DFT results

[r2SCAN+D3(BJ)] rock-salt magnesium oxide, (001)-plane biaxial strain: +1.2%: energy relative to the unstrained cell = 3.521 meV/atom, mean in-plane stress, positive in tension = 4.242 GPa
[GGA-PBEsol] N3 Ru1 Ta2 in P-62m: density = 12.86 g/cm³, mean distance to the nearest neighbour = 2.052 Å, lattice constant a = 5.119 Å, lattice constant c = 2.874 Å, mean distance from the Ru site to its 3 nearest neighbours = 2.012 Å
[Stillinger-Weber (force field)] ordered HgSe0.5S0.5 in P-4m2: volume = 26.6 Å³ per atom
[PET-OMAD-S (machine-learned potential)] ordered Sc0.25Al0.75N in Cm: shear modulus (Hill average) = 77.70 GPa, Young's modulus (Hill average) = 203.1 GPa, highest zone-centre vibration of the computed cell = 729.7 cm⁻¹, Poisson's ratio (Hill average) = 0.307, longitudinal speed of sound in a polycrystal = 9.151 km/s, transverse speed of sound in a polycrystal = 4.830 km/s